Calculated properties

crystal  symmetry  system  theory  remark  result
alpha-Al2O3  R-3c  Re on Al's site, net spin 0 μB at charge +4 and 1 μB at charge +3  HISS  an unsure charge correction; this method missed its lab check  (+4/+3) transition level above the valence band 0.77 eV; (+4/+3) transition level below the conduction band 8.67 eV
rhombohedral yttrium oxyfluoride  R-3m  vanadium on the Y site  G₀W₀@r2SCAN + r2SCAN relaxation energies  less sure for a partly filled d or f shell; the host's gap may be too narrow; not converged with the cell's size; not checked against measurements  (+2/+1) double donor level above the valence band 2.65 eV